Calculated properties

[r²SCAN on r²SCAN+rVV10 geometries] hydroxylated α-cristobalite SiO2(101) (single silanols, 4.9 OH/nm²), C atom (in C5H13O2Si; bonded to 2 H and 2 C) of the adsorbed product of the step O-H* + Si(nPr)(OMe)3 → O-Si(nPr)(OMe)2* + MeOH, adsorbed at an areal density of 0.61/nm² (remark: the product may have lower forms): C Bader charge (ground state) = 0.08 e, Bader charge on C in the core-hole state, including the charge of the hole = -1.04 e, increase in the adsorbate's Bader electron population with the core hole (an overestimate of the charge transfer) = 0.06